Relaxed structures from a DFT study of interstitial Zn near the interface of amorphous Al2O3 on amorphous InGaZn4O7

They can include metastable forms and reference structures, such as a clean host or a free molecule. Learned potentials proposed many of the starting structures, and made any amorphous part.

A periodic cell (Al52Ga11In11O155Zn45), relaxed in r2SCAN:
274
Lattice="11 0 0 0 11 0 0 0 25.5228" pbc="T T T"
Al 3.62 1.347 0.033
Zn 3.57 4.405 0.055
Zn 0.543 1.323 0.184
O 5.513 3.891 0.155
O 8.552 7.745 0.173
Al 10.669 4.573 0.354
Zn 2.224 6.976 0.397
Zn 5.082 8.632 0.393
Ga 6.635 0.489 0.523
Zn 10.499 7.892 0.45
O 7 9.72 0.594
In 7.542 5.801 0.675
O 3.202 8.85 0.79
Zn 8.608 2.289 1.428
O 2.983 5.603 1.439
O 5.993 7.198 1.436
O 3.963 1.835 1.696
O 10.411 1.528 1.799
O 7.733 3.963 2.04
O 6.867 1.348 2.127
O 10.841 4.447 2.138
O 0.882 7.586 2.081
In 7.736 8.431 2.138
In 5.686 3.177 2.262
Zn 4.452 6.507 2.396
O 8.659 6.559 2.546
Zn 1.351 5.659 2.585
Zn 2.377 8.871 2.629
Zn 10.677 10.865 2.743
O 9.541 9.311 2.98
O 1.674 10.668 2.99
Ga 3.07 0.939 3.052
Zn 0.328 2.736 3.156
O 4.837 4.842 3.302
Zn 10.505 7.646 3.504
In 8.934 4.773 3.61
O 3.804 7.904 3.639
O 6.977 9.591 3.674
O 2.15 2.386 3.813
Zn 6.321 0.624 3.864
O 4.4 10.941 3.853
O 5.465 2.488 4.372
Zn 5.278 8.969 4.428
O 1.926 5.444 4.452
Ga 8.668 10.007 4.637
O 10.166 3.315 4.683
In 3.406 3.82 4.701
O 10.302 0.141 4.76
Zn 5.774 5.7 4.757
O 0.967 8.407 4.827
O 9.931 6.361 5.021
Zn 1.109 10.37 5.002
Zn 2.603 7.248 5.065
O 7.578 4.975 5.272
O 7.694 0.461 5.354
O 6.379 7.353 5.476
Zn 4.293 0.456 5.729
In 0.342 4.784 5.746
Ga 8.162 6.851 5.846
Zn 9.435 1.603 5.852
O 8.889 8.697 5.959
In 6.436 3.219 6.139
O 4.671 4.698 6.086
O 2.425 0.149 6.192
O 5.17 9.706 6.276
O 1.865 3.542 6.618
In 10.812 7.996 6.552
O 3.282 7.653 6.835
Zn 6.681 10.837 6.922
O 5.381 1.455 7.029
Zn 1.508 1.624 6.964
O 8.201 2.493 7.139
Zn 5.253 7.933 7.059
O 0.581 6.168 7.402
Zn 2.858 9.557 7.413
O 10.693 1.397 7.546
O 8.626 6.785 7.729
O 0.914 9.23 7.743
Zn 4.644 5.113 7.976
O 6.162 3.941 8.221
Zn 2.269 6.844 8.269
Zn 4.193 1.186 8.536
Zn 9.713 2.846 8.475
Ga 1.971 3.816 8.478
Zn 7.296 5.472 8.519
O 5.727 6.772 8.544
Zn 0.095 10.764 8.542
Zn 6.944 2.198 8.696
O 7.041 10.218 8.716
Zn 10.277 5.669 8.822
O 2.527 2.089 8.851
In 8.213 8.524 8.889
O 3.893 10.287 8.918
O 3.088 5.117 9.112
O 8.76 4.528 9.337
O 0.374 3.905 9.393
O 9.585 9.952 9.64
O 5.613 1.416 9.947
O 8.539 2.026 10.015
O 2.62 7.624 9.97
Zn 5.672 10.366 10.124
O 1.152 10.935 10.182
O 10.66 6.842 10.307
Zn 5.522 7.337 10.373
Ga 8.664 0.275 10.567
In 2.85 9.626 10.648
O 7.528 7.664 10.718
In 2.014 1.713 10.907
Ga 8.355 3.68 10.977
Ga 1.257 7.195 11.106
Zn 3.482 5.127 11.19
Ga 5.295 2.556 11.332
Zn 0.362 4.448 11.315
O 4.869 8.969 11.285
Zn 10.806 9.816 11.291
O 3.599 3.2 11.446
O 6.592 3.879 11.428
Zn 9.133 6.846 11.54
O 7.245 10.68 11.643
O 3.231 0.304 11.874
O 9.52 4.801 11.903
O 4.958 6.193 11.905
O 9.893 0.389 11.958
O 1.267 8.776 12.025
O 1.743 5.703 12.132
O 0.699 2.74 12.228
Zn 7.574 8.857 12.421
O 9.51 8.565 12.525
Zn 6.456 5.339 12.807
O 5.487 1.496 12.966
Ga 10.203 1.849 12.999
O 8.361 2.278 13.025
Zn 4.704 7.876 12.967
Ga 7.22 0.831 13.108
Al 3.975 0.519 13.4
O 7.982 6.344 13.599
Zn 0.045 8.604 13.656
Zn 9.715 5.501 13.766
O 3.021 7.548 13.891
Al 2.068 6.049 14.041
O 6.385 8.43 14.034
Zn 1.66 2.69 14.113
Zn 4.526 3.188 14.201
O 0.252 6.68 14.25
O 2.792 4.4 14.255
O 4.214 10.002 14.336
O 0.177 1.358 14.428
O 3.258 1.692 14.401
O 6.238 4.215 14.399
O 9.974 3.816 14.613
O 7.205 10.786 14.629
Zn 8.014 3.349 14.732
O 1.234 9.686 14.786
Al 2.843 8.945 14.949
Al 7.569 7.398 14.989
Al 5.78 9.835 15.247
Al 0.352 0.052 15.534
O 9.06 7.859 15.852
O 7.896 1.92 16.018
O 4.319 5.742 16.016
O 1.847 6.034 15.983
O 9.706 10.463 15.968
Al 8.127 0.242 16.095
Al 2.981 4.449 16.147
Al 5.887 4.883 16.079
Al 0.236 6.768 16.087
O 1.452 3.301 16.22
O 4.632 3.311 16.223
Al 10.735 3.859 16.188
O 6.753 6.479 16.218
O 5.346 0.207 16.571
O 3.181 8.47 16.595
O 10.194 5.517 16.74
O 6.379 8.95 16.661
O 7.483 4.251 16.943
O 0.937 0.57 17.025
Al 9.746 9.004 16.982
Al 4.886 1.832 17.148
O 0.368 8.268 17.052
O 9.904 2.966 17.371
Al 3.49 6.501 17.423
Al 1.625 2.037 17.517
Al 8.631 5.413 17.64
Al 8.001 2.621 17.652
Al 6.403 7.485 17.782
O 7.73 10.94 17.811
O 3.302 1.579 17.936
O 3.038 4.737 17.935
Al 1.943 8.709 17.852
Al 6.059 10.266 17.996
O 6.202 2.419 18.256
O 5.021 6.543 18.427
O 7.768 6.633 18.584
O 2.412 7.228 18.63
O 9.521 9.436 18.691
O 2.227 10.088 18.863
O 1.127 2.934 18.953
O 5.908 8.826 19.049
O 8.81 1.893 19.151
Al 10.228 3.084 19.176
O 9.129 4.571 19.185
Al 8.938 0.129 19.282
O 5.096 0.184 19.341
Al 3.33 0.408 19.278
Al 2.505 4.186 19.501
Al 5.734 3.123 19.78
O 3.936 3.105 20.124
O 6.44 4.72 20.095
O 1.122 5.299 20.076
Al 5.176 5.955 20.086
Al 10.017 8.51 20.092
Al 8.144 5.654 20.21
O 0.742 8.425 20.164
O 10.684 0.261 20.292
Al 2.017 6.97 20.344
O 9.331 7.005 20.488
Al 1.193 10.162 20.451
O 3.556 5.587 20.635
Al 5.016 8.661 20.576
O 7.748 10.788 20.587
O 2.454 0.445 20.827
Al 6.109 0.36 20.901
O 10.552 3.036 20.986
O 3.295 8.341 20.986
O 5.899 2.083 21.192
O 5.852 7.182 21.184
Al 0.578 4.383 21.453
Al 10.745 1.428 21.706
O 9.534 9.197 21.669
O 5.277 9.997 21.666
Al 4.229 2.637 21.879
O 2.192 3.761 22.057
O 8.353 5.575 22.06
O 1.822 6.639 22.149
Al 9.029 7.315 22.217
Al 8.4 10.476 22.257
O 0.952 10.077 22.389
O 9.225 1.129 22.54
Al 3.281 5.343 22.523
Al 2.348 0.324 22.624
O 3.956 1.154 22.809
O 4.707 4.099 22.815
Al 2.965 8.074 22.764
O 6.827 0.32 22.998
O 1.065 1.622 22.965
O 10.777 4.832 22.975
O 7.623 7.972 23.001
Al 5.97 7.233 23.091
O 4.207 6.835 23.155
O 10.434 7.502 23.3
O 7.546 3.386 23.39
Al 8.949 4.587 23.356
Al 10.616 9.318 23.405
Al 5.063 10.555 23.405
O 3.259 9.836 23.495
Al 7.883 1.666 23.558
Al 0.814 6.36 23.68
Al 1.646 3.271 23.797
O 8.963 9.952 23.923
Al 6.035 4.228 23.997
O 2.272 5.096 24.096
O 5.745 8.867 24.105
O 6.529 5.892 24.205
O 1.933 7.863 24.24
Al 7.696 8.89 24.576
O 3.028 2.751 24.771
Al 2.117 9.567 25.024
O 5.045 0.398 25.092
O 0.389 3.163 25.108
O 9.063 4.73 25.131
O 0.294 9.536 25.115
O 7.994 1.475 25.279
O 0.33 6.14 25.439
O 2.172 0.327 25.46

A periodic cell (Al52Ga11In11O155Zn45, charge +1, net moment 1 μB), relaxed in r2SCAN:
274
Lattice="11 0 0 0 11 0 0 0 25.5228" pbc="T T T"
Al 3.625 1.347 0.041
Zn 3.579 4.402 0.049
Zn 0.548 1.318 0.176
O 5.524 3.897 0.163
O 8.555 7.742 0.182
Al 10.676 4.573 0.357
Zn 2.25 6.959 0.373
Zn 10.51 7.893 0.427
Zn 5.09 8.636 0.39
Ga 6.646 0.494 0.521
O 7.006 9.724 0.597
In 7.547 5.808 0.663
O 3.21 8.838 0.793
Zn 8.614 2.304 1.419
O 2.99 5.598 1.443
O 6.008 7.197 1.444
O 3.966 1.849 1.705
O 10.417 1.543 1.809
O 7.744 3.982 2.049
O 6.874 1.358 2.128
O 10.841 4.457 2.148
O 0.879 7.59 2.085
In 7.74 8.441 2.134
In 5.695 3.184 2.255
Zn 4.456 6.514 2.386
Zn 1.352 5.677 2.572
O 8.695 6.59 2.585
Zn 2.368 8.873 2.616
Zn 10.675 10.876 2.741
Ga 3.064 0.943 3.046
O 9.536 9.332 2.983
O 1.669 10.671 3.002
Zn 0.331 2.748 3.156
O 4.849 4.852 3.303
Zn 10.479 7.64 3.482
In 8.938 4.785 3.619
O 3.8 7.904 3.634
O 6.968 9.588 3.675
O 2.151 2.392 3.821
Zn 6.31 0.624 3.856
O 4.393 10.952 3.855
O 5.466 2.499 4.367
O 1.931 5.447 4.444
Zn 5.27 8.966 4.42
Ga 8.661 10.012 4.63
O 10.177 3.336 4.696
In 3.417 3.827 4.672
O 10.294 0.152 4.767
Zn 5.769 5.707 4.767
O 0.954 8.4 4.821
Zn 1.095 10.363 5.001
O 9.936 6.352 5.053
Zn 2.601 7.261 5.057
O 7.576 4.983 5.28
O 7.681 0.459 5.355
O 6.368 7.352 5.5
Zn 4.271 0.446 5.732
In 0.358 4.796 5.737
Zn 9.425 1.593 5.866
Ga 8.151 6.858 5.856
O 8.888 8.691 5.937
In 6.425 3.215 6.137
O 4.655 4.692 6.082
O 2.403 0.147 6.199
O 5.137 9.699 6.258
In 10.801 7.979 6.536
O 1.835 3.544 6.629
O 3.259 7.654 6.838
Zn 6.658 10.817 6.904
O 5.367 1.448 7.025
Zn 1.496 1.622 6.969
O 8.193 2.494 7.138
Zn 5.236 7.953 7.081
O 0.563 6.155 7.408
Zn 2.817 9.552 7.425
O 10.681 1.408 7.555
O 8.624 6.809 7.742
O 0.865 9.238 7.727
Zn 4.636 5.109 7.973
O 6.159 3.944 8.207
Zn 2.261 6.829 8.268
Zn 4.181 1.174 8.537
Zn 9.701 2.847 8.488
Ga 1.962 3.809 8.488
Zn 7.288 5.48 8.521
O 5.715 6.766 8.543
Zn 0.074 10.771 8.551
Zn 6.934 2.204 8.694
O 6.964 10.106 8.66
O 2.512 2.08 8.85
Zn 10.271 5.677 8.85
In 8.226 8.518 8.934
O 3.865 10.28 8.913
O 3.079 5.114 9.103
O 8.75 4.53 9.328
O 0.362 3.913 9.396
O 9.553 9.992 9.651
O 5.615 1.403 9.934
O 8.529 2.037 10.017
O 2.588 7.626 9.96
Zn 5.673 10.354 10.117
O 1.141 10.93 10.18
O 10.621 6.888 10.305
Zn 5.518 7.333 10.374
Ga 8.692 0.315 10.629
O 7.52 7.654 10.733
In 2.845 9.618 10.656
In 2.002 1.702 10.916
Ga 8.343 3.688 10.98
Ga 1.23 7.202 11.104
Zn 3.474 5.12 11.2
Ga 5.289 2.544 11.325
Zn 0.365 4.436 11.328
O 4.865 8.966 11.28
Zn 10.803 9.836 11.316
O 3.592 3.191 11.412
O 6.577 3.88 11.411
Zn 9.122 6.851 11.584
O 7.249 10.692 11.643
O 3.226 0.299 11.873
O 9.52 4.797 11.896
O 4.951 6.19 11.9
O 9.924 0.428 11.991
O 1.262 8.778 12.028
O 1.731 5.702 12.113
O 0.706 2.741 12.238
Zn 7.566 8.872 12.433
O 9.504 8.594 12.525
Zn 6.445 5.337 12.806
O 5.479 1.493 12.955
O 8.343 2.289 13.02
Zn 4.701 7.873 12.972
Ga 7.21 0.838 13.121
Ga 10.197 1.898 13.053
Al 3.973 0.507 13.401
O 7.991 6.342 13.584
Zn 0.036 8.606 13.668
Zn 9.711 5.475 13.775
O 3.014 7.54 13.881
Al 2.06 6.042 14.037
O 6.387 8.42 14.029
Zn 1.676 2.678 14.125
Zn 4.528 3.182 14.212
O 2.799 4.395 14.24
O 0.238 6.674 14.225
O 4.216 9.987 14.331
O 0.196 1.35 14.44
O 3.272 1.681 14.407
O 6.233 4.218 14.394
O 9.983 3.772 14.586
O 7.205 10.777 14.624
Zn 7.996 3.349 14.749
O 1.235 9.675 14.791
Al 7.576 7.392 14.987
Al 2.842 8.931 14.951
Al 5.779 9.83 15.252
Al 0.355 0.041 15.545
O 9.078 7.846 15.839
O 7.899 1.905 16.012
O 4.314 5.745 16.011
O 1.825 6.016 15.956
O 9.707 10.45 15.966
Al 8.128 0.227 16.096
Al 2.973 4.456 16.142
Al 5.881 4.881 16.081
Al 0.218 6.761 16.069
O 1.459 3.29 16.214
O 4.639 3.312 16.226
Al 10.739 3.836 16.174
O 6.757 6.472 16.211
O 5.35 0.199 16.569
O 3.186 8.453 16.594
O 10.181 5.494 16.703
O 6.4 8.944 16.657
O 7.488 4.238 16.927
O 0.937 0.56 17.036
Al 9.751 8.992 16.984
Al 4.891 1.828 17.148
O 0.37 8.25 17.051
O 9.908 2.953 17.364
Al 3.51 6.5 17.433
Al 1.63 2.029 17.517
Al 8.635 5.398 17.632
Al 8.005 2.606 17.65
Al 6.416 7.479 17.783
O 7.734 10.94 17.813
O 3.307 1.573 17.934
O 3.037 4.741 17.929
Al 1.945 8.696 17.852
Al 6.066 10.261 17.997
O 6.209 2.414 18.255
O 5.041 6.527 18.426
O 7.784 6.626 18.575
O 2.426 7.222 18.634
O 9.524 9.43 18.691
O 1.132 2.933 18.948
O 2.234 10.077 18.861
O 5.909 8.818 19.045
O 8.817 1.889 19.152
Al 10.236 3.077 19.173
O 9.14 4.565 19.177
Al 8.946 0.124 19.285
O 5.102 0.178 19.337
Al 3.335 0.4 19.273
Al 2.51 4.184 19.495
Al 5.743 3.121 19.781
O 3.943 3.109 20.121
O 6.453 4.717 20.097
O 1.132 5.294 20.079
Al 5.187 5.951 20.091
Al 10.022 8.506 20.092
Al 8.157 5.646 20.207
O 0.748 8.418 20.162
O 10.69 0.253 20.293
Al 2.024 6.966 20.347
Al 1.201 10.156 20.447
O 9.335 7.003 20.489
O 3.565 5.588 20.639
Al 5.021 8.661 20.578
O 7.754 10.784 20.59
O 2.459 0.444 20.822
Al 6.113 0.358 20.893
O 10.561 3.03 20.985
O 3.299 8.343 20.99
O 5.902 2.08 21.192
O 5.857 7.183 21.188
Al 0.588 4.375 21.454
Al 10.752 1.422 21.706
O 9.541 9.193 21.673
O 5.283 9.998 21.668
Al 4.232 2.638 21.877
O 2.202 3.757 22.065
O 8.365 5.568 22.062
O 1.828 6.637 22.153
Al 9.034 7.31 22.218
Al 8.405 10.473 22.259
O 0.963 10.071 22.386
O 9.232 1.125 22.542
Al 3.289 5.344 22.524
Al 2.356 0.321 22.616
O 3.961 1.155 22.812
O 4.713 4.097 22.82
Al 2.969 8.076 22.764
O 6.835 0.318 23.01
O 1.07 1.614 22.974
O 10.789 4.823 22.982
O 7.629 7.966 23.007
Al 5.974 7.234 23.091
O 4.211 6.838 23.163
O 10.437 7.498 23.309
O 7.555 3.384 23.397
Al 8.96 4.581 23.357
Al 10.622 9.317 23.398
Al 5.07 10.562 23.405
O 3.264 9.841 23.505
Al 7.892 1.664 23.559
Al 0.819 6.356 23.678
Al 1.651 3.267 23.799
O 8.97 9.949 23.926
Al 6.044 4.227 23.996
O 2.282 5.098 24.104
O 5.754 8.869 24.109
O 6.532 5.892 24.21
O 1.934 7.867 24.241
Al 7.7 8.889 24.574
O 3.03 2.747 24.778
Al 2.124 9.568 25.027
O 5.051 0.401 25.101
O 0.396 3.161 25.119
O 9.069 4.729 25.137
O 0.299 9.543 25.114
O 8.008 1.478 25.283
O 0.341 6.138 25.444
O 2.181 0.321 25.501

A periodic cell (Al52Ga11In11O155Zn45, charge +2), relaxed in r2SCAN:
274
Lattice="11 0 0 0 11 0 0 0 25.5228" pbc="T T T"
O 2.19 0.318 0.023
Zn 3.59 4.403 0.049
Al 3.63 1.349 0.055
Zn 0.553 1.317 0.17
O 5.541 3.913 0.173
O 8.557 7.738 0.197
Zn 2.282 6.943 0.345
Al 10.682 4.579 0.364
Zn 10.521 7.898 0.41
Zn 5.099 8.645 0.39
Ga 6.658 0.5 0.523
In 7.54 5.811 0.646
O 7.012 9.729 0.604
O 3.22 8.828 0.797
Zn 8.623 2.321 1.414
O 2.998 5.598 1.452
O 6.021 7.197 1.454
O 3.973 1.862 1.72
O 10.426 1.561 1.824
O 6.885 1.368 2.135
O 7.758 4.002 2.062
O 0.877 7.601 2.095
In 7.746 8.449 2.136
O 10.84 4.471 2.162
In 5.708 3.192 2.251
Zn 4.46 6.525 2.381
Zn 1.352 5.701 2.561
O 8.727 6.628 2.643
Zn 2.365 8.879 2.605
Zn 10.675 10.891 2.744
Ga 3.063 0.948 3.047
O 9.533 9.358 2.99
O 1.668 10.677 3.021
Zn 0.337 2.764 3.158
O 4.863 4.865 3.303
Zn 10.463 7.65 3.473
In 8.947 4.801 3.63
O 3.799 7.909 3.636
O 6.962 9.588 3.68
O 2.155 2.402 3.832
Zn 6.304 0.627 3.854
O 4.389 10.965 3.867
O 5.471 2.512 4.367
O 1.938 5.452 4.441
Zn 5.268 8.965 4.422
In 3.431 3.838 4.643
Ga 8.654 10.018 4.63
O 10.191 3.359 4.709
O 10.289 0.164 4.782
Zn 5.767 5.715 4.777
O 0.943 8.397 4.825
Zn 1.083 10.359 5.007
O 9.943 6.342 5.094
Zn 2.601 7.275 5.054
O 7.576 4.991 5.289
O 7.671 0.457 5.364
O 6.361 7.351 5.526
Zn 4.254 0.433 5.745
In 0.374 4.809 5.734
Zn 9.416 1.582 5.886
Ga 8.143 6.863 5.869
O 8.888 8.684 5.921
In 6.417 3.215 6.139
O 4.639 4.69 6.08
O 2.385 0.146 6.212
O 5.123 9.694 6.254
In 10.79 7.965 6.534
O 1.803 3.546 6.646
O 3.24 7.659 6.843
Zn 6.643 10.808 6.905
O 5.356 1.446 7.027
Zn 1.484 1.621 6.981
O 8.187 2.499 7.139
Zn 5.225 7.969 7.105
O 0.551 6.145 7.42
Zn 2.781 9.547 7.444
O 10.669 1.417 7.569
O 0.825 9.243 7.721
O 8.623 6.832 7.758
Zn 4.628 5.107 7.973
O 6.156 3.952 8.196
Zn 2.256 6.819 8.271
Zn 4.17 1.168 8.544
Zn 9.69 2.847 8.506
Ga 1.951 3.805 8.501
Zn 7.28 5.489 8.535
O 5.705 6.762 8.548
O 6.92 10.044 8.638
Zn 0.059 10.777 8.566
Zn 6.925 2.216 8.698
O 2.499 2.076 8.849
Zn 10.264 5.682 8.878
O 3.845 10.277 8.913
In 8.232 8.517 8.973
O 3.071 5.113 9.097
O 8.74 4.531 9.329
O 0.35 3.92 9.401
O 9.533 10.016 9.659
O 5.613 1.398 9.928
O 8.516 2.044 10.018
O 2.559 7.632 9.953
Zn 5.67 10.353 10.123
O 1.132 10.93 10.184
O 10.588 6.922 10.308
Zn 5.513 7.332 10.381
Ga 8.696 0.337 10.66
O 7.512 7.648 10.746
In 2.838 9.614 10.667
In 1.994 1.697 10.928
Ga 8.332 3.688 10.994
Ga 1.206 7.212 11.106
Zn 3.466 5.119 11.218
Ga 5.281 2.541 11.323
Zn 0.362 4.431 11.341
O 4.859 8.964 11.279
Zn 10.799 9.859 11.344
O 3.583 3.188 11.386
O 6.561 3.888 11.396
Zn 9.111 6.858 11.623
O 7.245 10.701 11.644
O 3.228 0.298 11.871
O 9.517 4.796 11.894
O 4.942 6.191 11.899
O 9.931 0.46 12.006
O 1.254 8.785 12.032
O 1.719 5.706 12.097
O 0.708 2.744 12.242
O 9.498 8.619 12.527
Zn 7.561 8.887 12.451
Zn 6.434 5.338 12.809
O 5.473 1.495 12.947
O 8.328 2.307 13.008
Zn 4.697 7.873 12.982
Ga 7.203 0.849 13.13
Ga 10.189 1.933 13.087
Al 3.973 0.5 13.404
O 7.995 6.343 13.574
Zn 0.026 8.61 13.68
Zn 9.706 5.458 13.786
O 3.005 7.538 13.874
Al 2.05 6.04 14.036
O 6.387 8.415 14.028
Zn 1.682 2.671 14.137
Zn 4.526 3.182 14.223
O 2.8 4.394 14.228
O 0.225 6.672 14.206
O 4.216 9.979 14.329
O 0.206 1.34 14.441
O 3.278 1.677 14.41
O 6.227 4.224 14.391
O 9.987 3.741 14.569
O 7.203 10.774 14.619
Zn 7.981 3.353 14.765
O 1.233 9.669 14.796
Al 7.581 7.391 14.989
Al 2.84 8.922 14.955
Al 5.777 9.829 15.258
Al 0.355 0.035 15.551
O 9.097 7.835 15.83
O 1.801 6.004 15.935
O 7.9 1.897 16.007
O 4.306 5.752 16.007
O 9.706 10.441 15.964
Al 8.128 0.218 16.098
Al 2.963 4.467 16.139
Al 5.874 4.883 16.085
Al 0.198 6.761 16.056
O 1.462 3.285 16.209
O 4.643 3.317 16.23
Al 10.74 3.823 16.168
O 6.758 6.47 16.207
O 5.353 0.196 16.569
O 3.187 8.442 16.595
O 10.169 5.479 16.677
O 6.421 8.944 16.654
O 7.491 4.23 16.916
O 0.935 0.557 17.041
Al 9.754 8.986 16.988
O 0.371 8.24 17.054
Al 4.894 1.829 17.151
O 9.908 2.945 17.361
Al 3.525 6.503 17.444
Al 1.633 2.025 17.517
Al 8.637 5.387 17.63
Al 8.008 2.595 17.651
Al 6.426 7.478 17.785
O 7.737 10.945 17.818
O 3.31 1.573 17.933
O 3.033 4.748 17.924
Al 1.946 8.69 17.857
Al 6.072 10.261 18
O 6.212 2.414 18.258
O 5.056 6.515 18.426
O 7.796 6.624 18.569
O 2.438 7.222 18.642
O 9.524 9.428 18.693
O 1.135 2.936 18.944
O 2.238 10.075 18.86
O 5.907 8.815 19.042
O 8.822 1.889 19.156
Al 10.241 3.074 19.173
O 9.15 4.564 19.174
Al 8.951 0.124 19.29
O 5.105 0.176 19.336
Al 3.338 0.397 19.271
Al 2.512 4.185 19.488
Al 5.749 3.124 19.783
O 3.947 3.118 20.12
O 6.464 4.719 20.103
O 1.141 5.292 20.087
Al 5.197 5.952 20.098
Al 10.026 8.507 20.096
Al 8.168 5.644 20.208
O 0.752 8.416 20.162
O 10.694 0.25 20.297
Al 2.031 6.966 20.352
Al 1.207 10.154 20.446
O 9.335 7.005 20.494
O 3.574 5.596 20.647
Al 5.023 8.667 20.58
O 7.757 10.784 20.596
O 2.463 0.448 20.821
Al 6.115 0.362 20.889
O 10.571 3.027 20.989
O 3.301 8.351 20.997
O 5.901 2.081 21.195
O 5.86 7.19 21.192
Al 0.598 4.37 21.459
Al 10.758 1.419 21.71
O 9.548 9.193 21.681
O 5.288 10.004 21.672
Al 4.229 2.643 21.877
O 2.212 3.755 22.079
O 8.377 5.566 22.067
O 1.832 6.638 22.16
Al 9.038 7.309 22.223
Al 8.407 10.474 22.264
O 0.973 10.068 22.387
O 9.24 1.123 22.548
Al 3.296 5.35 22.528
Al 2.363 0.323 22.613
O 3.963 1.16 22.819
O 4.717 4.099 22.827
Al 2.97 8.084 22.767
O 6.841 0.32 23.025
O 1.074 1.611 22.989
O 10.802 4.817 22.993
O 7.635 7.963 23.015
Al 5.976 7.242 23.091
O 4.213 6.847 23.172
O 10.438 7.498 23.322
O 7.564 3.385 23.406
Al 8.972 4.578 23.36
Al 10.627 9.32 23.395
Al 5.076 10.574 23.408
O 3.269 9.85 23.518
Al 7.901 1.665 23.563
Al 0.821 6.357 23.679
Al 1.656 3.268 23.808
O 8.975 9.948 23.934
Al 6.052 4.228 23.993
O 2.293 5.104 24.116
O 5.763 8.876 24.114
O 6.531 5.896 24.212
O 1.933 7.875 24.243
Al 7.705 8.891 24.577
O 3.033 2.747 24.793
Al 2.131 9.573 25.035
O 5.058 0.408 25.114
O 0.401 3.163 25.134
O 9.074 4.733 25.146
O 0.304 9.556 25.118
O 8.022 1.484 25.291
O 0.353 6.141 25.454
